Calculated properties

Q: What does r2SCAN+rVV10 give for amorphous Ge21S79 (remark: a learned potential made the glass)?
A: The Born effective charge averaged over Ge atoms is 2.39 e and the Born effective charge averaged over S atoms is -0.64 e.

Task: estimate the r2SCAN+rVV10 result for glassy B<sub>0.39</sub>H<sub>0.35</sub>N<sub>0.26</sub> (ρ = 1.960 g/cm³) (remark: a learned potential made the glass).
Answer: Born effective charge averaged over B atoms 1.25 e, Born effective charge averaged over H atoms -0.02 e and Born effective charge averaged over N atoms -1.85 e

Task: estimate the r2SCAN+rVV10 result for glassy Ag<sub>5</sub>Sb<sub>39</sub>Se<sub>56</sub> (remark: a learned potential made the glass).
Answer: Born effective charge averaged over Ag atoms 1.02 e, Born effective charge averaged over Sb atoms 2.97 e and Born effective charge averaged over Se atoms -2.16 e

Q: What does r2SCAN+rVV10 give for glassy Hf<sub>0.58</sub>Ta<sub>0.3</sub>Si<sub>0.12</sub>O<sub>2.15</sub> (remark: a learned potential made the glass)?
A: The Born effective charge averaged over Hf atoms is 5.02 e, the Born effective charge averaged over O atoms is -2.35 e, the Born effective charge averaged over Si atoms is 3.74 e and the Born effective charge averaged over Ta atoms is 5.72 e.

Task: estimate the r2SCAN+rVV10 result for glassy Ba<sub>0.4</sub>Al<sub>0.35</sub>Hf<sub>0.25</sub>O<sub>1.425</sub> (remark: a learned potential made the glass).
Answer: Born effective charge averaged over Al atoms 2.57 e, Born effective charge averaged over Ba atoms 2.67 e, Born effective charge averaged over Hf atoms 4.24 e and Born effective charge averaged over O atoms -2.12 e

Task: estimate the r2SCAN+rVV10 result for glassy Hf<sub>0.73</sub>Al<sub>0.27</sub>O<sub>x</sub>N<sub>y</sub> (N/(N+O) = 0.4) (remark: a learned potential made the glass).
Answer: Born effective charge averaged over Al atoms 2.95 e, Born effective charge averaged over Hf atoms 4.77 e, Born effective charge averaged over N atoms -3.06 e and Born effective charge averaged over O atoms -2.55 e

Q: What does r2SCAN+rVV10 give for amorphous Bi46Ga40Te14 oxide (remark: a learned potential made the glass)?
A: The Born effective charge averaged over Bi atoms is 3.94 e, the Born effective charge averaged over Ga atoms is 3.00 e, the Born effective charge averaged over O atoms is -2.25 e and the Born effective charge averaged over Te atoms is 3.71 e.

Q: What does r2SCAN+rVV10 give for glassy Si<sub>0.63</sub>Mg<sub>0.24</sub>B<sub>0.13</sub>O<sub>1.695</sub> (remark: a learned potential made the glass)?
A: The Born effective charge averaged over B atoms is 2.19 e, the Born effective charge averaged over Mg atoms is 1.98 e, the Born effective charge averaged over O atoms is -1.62 e and the Born effective charge averaged over Si atoms is 3.15 e.

Task: estimate the r2SCAN+rVV10 result for glassy Hf<sub>0.65</sub>Al<sub>0.35</sub>O<sub>x</sub>N<sub>y</sub> (N/(N+O) = 0.5) (remark: a learned potential made the glass).
Answer: Born effective charge averaged over Al atoms 2.94 e, Born effective charge averaged over Hf atoms 4.68 e, Born effective charge averaged over N atoms -3.10 e and Born effective charge averaged over O atoms -2.51 e

Task: estimate the r2SCAN+rVV10 result for amorphous Si48Y36Al16 oxide (remark: a learned potential made the glass).
Answer: Born effective charge averaged over Al atoms 2.81 e, Born effective charge averaged over O atoms -1.90 e, Born effective charge averaged over Si atoms 3.22 e and Born effective charge averaged over Y atoms 3.64 e

Q: What does r2SCAN+rVV10 give for glassy Ge<sub>11</sub>Sb<sub>43</sub>Se<sub>25</sub>Te<sub>21</sub> (remark: a learned potential made the glass)?
A: The Born effective charge averaged over Ge atoms is 2.02 e, the Born effective charge averaged over Sb atoms is 2.02 e, the Born effective charge averaged over Se atoms is -2.49 e and the Born effective charge averaged over Te atoms is -2.06 e.

Q: What does r2SCAN+rVV10 give for amorphous Ta52Ba19Ti17Zr12 oxide (remark: a learned potential made the glass)?
A: The Born effective charge averaged over Ba atoms is 2.91 e, the Born effective charge averaged over O atoms is -2.41 e, the Born effective charge averaged over Ta atoms is 5.79 e, the Born effective charge averaged over Ti atoms is 4.70 e and the Born effective charge averaged over Zr atoms is 5.25 e.

Q: What does r2SCAN+rVV10 give for glassy Hf<sub>0.41</sub>Si<sub>0.32</sub>Al<sub>0.27</sub>O<sub>1.865</sub> (remark: a learned potential made the glass)?
A: The Born effective charge averaged over Al atoms is 2.91 e, the Born effective charge averaged over Hf atoms is 4.61 e, the Born effective charge averaged over O atoms is -2.01 e and the Born effective charge averaged over Si atoms is 3.41 e.

Task: estimate the r2SCAN+rVV10 result for amorphous Sn60Mg24Ge16 oxide (remark: a learned potential made the glass).
Answer: Born effective charge averaged over Ge atoms 3.51 e, Born effective charge averaged over Mg atoms 2.17 e, Born effective charge averaged over O atoms -1.98 e and Born effective charge averaged over Sn atoms 4.00 e

Task: estimate the r2SCAN+rVV10 result for glassy In<sub>0.44</sub>Ga<sub>0.28</sub>Zn<sub>0.28</sub>O<sub>1.36</sub> (remark: a learned potential made the glass).
Answer: Born effective charge averaged over Ga atoms 2.92 e, Born effective charge averaged over In atoms 3.24 e, Born effective charge averaged over O atoms -2.09 e and Born effective charge averaged over Zn atoms 2.12 e

Q: What does r2SCAN+rVV10 give for glassy As<sub>23</sub>Se<sub>77</sub> (remark: a learned potential made the glass)?
A: The Born effective charge averaged over As atoms is 1.61 e and the Born effective charge averaged over Se atoms is -0.48 e.

Q: What does r2SCAN+rVV10 give for glassy Zn<sub>0.66</sub>Ga<sub>0.17</sub>Ge<sub>0.17</sub>O<sub>1.255</sub> (remark: a learned potential made the glass)?
A: The Born effective charge averaged over Ga atoms is 2.92 e, the Born effective charge averaged over Ge atoms is 3.34 e, the Born effective charge averaged over O atoms is -1.96 e and the Born effective charge averaged over Zn atoms is 2.12 e.

Q: What does r2SCAN+rVV10 give for amorphous Y36Zr35La29 oxide (remark: a learned potential made the glass)?
A: The Born effective charge averaged over La atoms is 4.15 e, the Born effective charge averaged over O atoms is -2.55 e, the Born effective charge averaged over Y atoms is 3.78 e and the Born effective charge averaged over Zr atoms is 4.84 e.

Task: estimate the r2SCAN+rVV10 result for amorphous Si79Al21 oxide (remark: a learned potential made the glass).
Answer: Born effective charge averaged over Al atoms 2.64 e, Born effective charge averaged over O atoms -1.62 e and Born effective charge averaged over Si atoms 3.20 e

Q: What does r2SCAN+rVV10 give for glassy Sb<sub>30</sub>Se<sub>32</sub>Te<sub>38</sub> (remark: a learned potential made the glass)?
A: The Born effective charge averaged over Sb atoms is 3.61 e, the Born effective charge averaged over Se atoms is -2.43 e and the Born effective charge averaged over Te atoms is -0.77 e.

Task: estimate the r2SCAN+rVV10 result for glassy In<sub>0.5</sub>Ga<sub>0.35</sub>Zn<sub>0.09</sub>Al<sub>0.06</sub>O<sub>1.455</sub> (remark: a learned potential made the glass).
Answer: Born effective charge averaged over Al atoms 2.71 e, Born effective charge averaged over Ga atoms 2.91 e, Born effective charge averaged over In atoms 3.21 e, Born effective charge averaged over O atoms -2.05 e and Born effective charge averaged over Zn atoms 2.17 e

Task: estimate the r2SCAN+rVV10 result for amorphous La64Ti36 oxide (remark: a learned potential made the glass).
Answer: Born effective charge averaged over La atoms 4.23 e, Born effective charge averaged over O atoms -2.54 e and Born effective charge averaged over Ti atoms 4.31 e

Q: What does r2SCAN+rVV10 give for glassy Hf<sub>0.46</sub>La<sub>0.39</sub>Ta<sub>0.15</sub>O<sub>1.88</sub> (remark: a learned potential made the glass)?
A: The Born effective charge averaged over Hf atoms is 4.83 e, the Born effective charge averaged over La atoms is 4.27 e, the Born effective charge averaged over O atoms is -2.52 e and the Born effective charge averaged over Ta atoms is 5.64 e.

Q: What does r2SCAN+rVV10 give for glassy Si<sub>0.75</sub>Zr<sub>0.25</sub>O<sub>x</sub>N<sub>y</sub> (N/(N+O) = 0.59) (remark: a learned potential made the glass)?
A: The Born effective charge averaged over N atoms is -2.52 e, the Born effective charge averaged over O atoms is -2.16 e, the Born effective charge averaged over Si atoms is 3.34 e and the Born effective charge averaged over Zr atoms is 4.60 e.

Task: estimate the r2SCAN+rVV10 result for glassy Hf<sub>0.47</sub>Si<sub>0.31</sub>Zr<sub>0.22</sub>O<sub>2</sub> (remark: a learned potential made the glass).
Answer: Born effective charge averaged over Hf atoms 4.82 e, Born effective charge averaged over O atoms -2.23 e, Born effective charge averaged over Si atoms 3.54 e and Born effective charge averaged over Zr atoms 4.89 e

Task: estimate the r2SCAN+rVV10 result for glassy La<sub>0.83</sub>Hf<sub>0.17</sub>O<sub>1.585</sub> (remark: a learned potential made the glass).
Answer: Born effective charge averaged over Hf atoms 4.69 e, Born effective charge averaged over La atoms 4.11 e and Born effective charge averaged over O atoms -2.65 e

Task: estimate the r2SCAN+rVV10 result for amorphous Si72Zn28 oxide (remark: a learned potential made the glass).
Answer: Born effective charge averaged over O atoms -1.66 e, Born effective charge averaged over Si atoms 3.20 e and Born effective charge averaged over Zn atoms 1.97 e

Task: estimate the r2SCAN+rVV10 result for glassy Si<sub>0.81</sub>Al<sub>0.19</sub>O<sub>x</sub>N<sub>y</sub> (N/(N+O) = 0.5) (remark: a learned potential made the glass).
Answer: Born effective charge averaged over Al atoms 2.75 e, Born effective charge averaged over N atoms -2.23 e, Born effective charge averaged over O atoms -1.88 e and Born effective charge averaged over Si atoms 3.23 e

Q: What does r2SCAN+rVV10 give for glassy Zn<sub>0.43</sub>In<sub>0.33</sub>Sn<sub>0.24</sub>O<sub>1.405</sub> (remark: a learned potential made the glass)?
A: The Born effective charge averaged over In atoms is 3.24 e, the Born effective charge averaged over O atoms is -2.10 e, the Born effective charge averaged over Sn atoms is 3.94 e and the Born effective charge averaged over Zn atoms is 2.15 e.

Q: What does r2SCAN+rVV10 give for amorphous As33Se67 (remark: a learned potential made the glass)?
A: The Born effective charge averaged over As atoms is 1.71 e and the Born effective charge averaged over Se atoms is -0.84 e.

Task: estimate the r2SCAN+rVV10 result for glassy Zn<sub>0.73</sub>Hf<sub>0.19</sub>In<sub>0.08</sub>O<sub>1.23</sub> (remark: a learned potential made the glass).
Answer: Born effective charge averaged over Hf atoms 4.83 e, Born effective charge averaged over In atoms 3.21 e, Born effective charge averaged over O atoms -2.21 e and Born effective charge averaged over Zn atoms 2.11 e

Task: estimate the r2SCAN+rVV10 result for glassy La<sub>0.64</sub>Sr<sub>0.36</sub>O<sub>1.32</sub> (remark: a learned potential made the glass).
Answer: Born effective charge averaged over La atoms 3.88 e, Born effective charge averaged over O atoms -2.54 e and Born effective charge averaged over Sr atoms 2.43 e